{"compound": "MgZnSi2O6", "space_group": "I222", "method": "PBE+D3(BJ)", "remark": "doubtful: it includes the strain energy of another functional's geometry", "energy relative to the composition-weighted average of ZnSiO3 and MgSiO3 in their Ibam forms [meV atom⁻¹]": -4.182}